silver mercury gallium oxide (AgHg2GaO4) (I-42m) by SevenNet-0 (machine-learned potential) → elastic constant C44 15.61 GPa, VRH Poisson's ratio 0.451
Au4 Bi1 In2 Sb2 Sn3 (I-42m) by PBEsol → formation energy per atom -0.1 eV per atom
magnesium zinc oxide (MgZn3O4) (Cmmm), -2.4% uniaxial strain along [100] by PET-MAD-S 1.6 (machine-learned potential) → total energy per atom referenced to zero strain 4.296 meV per atom, uniaxial stress (+ tensile, − compressive) -6.003 GPa
chromium aluminum boride (Cr8Al3B) (P422), on the lattice of W8Al3B by HSE06 → mean density of states in a window of roughly ±0.4 eV centred on E_F 0.438 states/eV per atom
Sc4AuAg3 intermetallic (P4/mmm) by PET-OMat-S (machine-learned potential) (remark: without LO-TO splitting) → highest-frequency Γ mode without LO–TO splitting 212 cm-1
magnesium cadmium zinc telluride (Mg2Cd2ZnTe5) (R3m), +2.25% shear strain between [0001] and [1-100] by HSE12 → computed energy band gap 2.3 eV
osmium arsenide (Os3As2) (P-3m1), +4.5% shear strain between [0001] and [11-20] by r²SCAN+SOC → mean density of states in a window of roughly ±0.2 eV centred on E_F 0.692 states/eV per atom, total energy per atom referenced to zero strain 8.784 meV per atom, τ 3.923 GPa
AlInTe2 (I222) by r²SCAN → average bond length from Al to its 4 closest atoms 3.061 angstrom
yttrium scandium aluminum silicide (YSc3Al4Si4) (Cm) by r²SCAN → density ρ 3.446 g/cm³, average nearest-neighbour interatomic distance 2.649 angstrom, unit-cell edge length a 7.816 angstrom, lattice constant b 11.08 angstrom, lattice constant c 5.315 angstrom, conventional unit-cell parameter β 111.6 °
CaAg2S2 (I4/mmm) by PBEsol → formation energy per atom -0.7 eV per atom
Ti3Pd2 intermetallic (I4/mmm) by r²SCAN → mean density of states in a window of roughly ±0.2 eV centred on E_F 1.076 states/eV per atom, direction-averaged ω_p 3.696 eV, in-plane Drude plasma frequency 4.093 eV, unscreened plasma frequency along c 2.735 eV, (ρλ)_avg over directions 11.49 10⁻¹⁶ Ω m², product of resistivity and electron mean free path in the ab plane 9.537 10⁻¹⁶ Ω m²
K2BaMo2O8 (R-3m), +1% uniaxial strain along [1-100] by r²SCAN+D3(BJ)-ATM → direction-averaged optical dielectric constant 2.932, static refractive index n(0) averaged over directions 1.712
tantalum molybdenum nitride (TaMo2N3) (R32) by r²SCAN+rVV10 → volume 10 Å³ per atom
As2 Ga2 In1 Sb1 (Cm) by PBEsol → isotropic shear modulus μ (Hill approximation) 29.14 GPa, Young's modulus E in the Hill approximation 74.45 GPa, VRH Poisson's ratio 0.278, empirically estimated Vickers hardness 4.400 GPa, longitudinal acoustic velocity (polycrystalline average) 4.151 km s⁻¹, isotropic aggregate V_S 2.303 km s⁻¹
lithium rubidium sodium selenide (LiRbNa2Se2) (P4mm) by PET-OMat-S+D3(BJ) (machine-learned potential) (remark: without LO-TO splitting) → highest-frequency Γ mode without LO–TO splitting 330 cm-1
BaLaAl2Ge2 (P-3m1) by PET-OMat-S (machine-learned potential) → elastic constant C44 44.93 GPa, VRH Poisson's ratio 0.200, longitudinal acoustic velocity (polycrystalline average) 4.650 km s⁻¹, isotropic aggregate V_S 2.847 km s⁻¹, elastic-constant Debye temperature T_D 315.1 K
Sc3Pb (P63/mmc) by PBEsol → K_0 68 GPa
BaLuO6Br (P312), at 3 GPa by HSE06 → computed minimum vertical band gap 2.990 eV
Be2 S2 Te3 Zn3 (R3m) by PBEsol → volume 22 Å³ per atom
Nb3W3AlSn intermetallic (R3) by MS-PBEl → mean density of states in a window of roughly ±0.2 eV centred on E_F 0.514 states/eV per atom
Ba1 Li2 P1 Sb1 (I4mm) by r²SCAN (remark: doubtful: the gap is so narrow that the bands may be inverted) → CBM effective mass 0.40 m0
S1 Se1 Te2 Zn4 (Cm), +1.5% uniaxial strain along [010] by r²SCAN (remark: without LO-TO splitting) → highest-frequency Γ mode without LO–TO splitting 296 cm-1
PbCdSnS3 (P3m1) by MS2 → computed energy band gap 0.6 eV
Hg2 Mg2 Se3 Te1 (P3m1), -1% biaxial strain in the (0001) plane by evGW@r²SCAN → computed minimum vertical band gap 0.876 eV